Calculated properties

| crystal | symmetry | theory | remark | total magnetic moment per atom [μ_B/atom] |
|---|---|---|---|---|
| Zr2CN4 | P6_3/mmc | r²SCAN | - | 0.00 |
| In3BiTe6 | P3m1 | r²SCAN+rVV10 | - | 0.00 |
| PbCaSr2O | P4/mmm | r²SCAN | - | 0.00 |
| AlN2O6F | C2/c | r²SCAN+rVV10 | - | 0.00 |
| WTaAuTe5 | C2/m | r²SCAN+rVV10 | - | 0.00 |
| VCr3Mg2S8 | R-3m | r²SCAN | the magnetic order is undecided | 0.79 |
| HfBa3Se5 | P6_3/mcm | r²SCAN | - | 0.00 |
| FeIr | Pm-3m | r²SCAN | - | 0.00 |
| InFeZnO4 | P4/mmm | r²SCAN+U | - | 0.00 |
| AlMnSi2 | Cmcm | r²SCAN | the magnetic order is undecided | 0.56 |
| BiLiO2 | P4/nmm | r²SCAN | - | 0.00 |
| Na2SnRuO6 | P21/c | r²SCAN | - | 0.20 |
| NbAl2MnLi3O7 | Pc | r²SCAN | - | 0.00 |
| Ba3FeWN5 | P21 | r²SCAN | - | 0.00 |
| MgFeInO4 | R3m | r²SCAN+U | - | 0.00 |
| Pt4Zr3Th | Pmma | r²SCAN | - | 0.00 |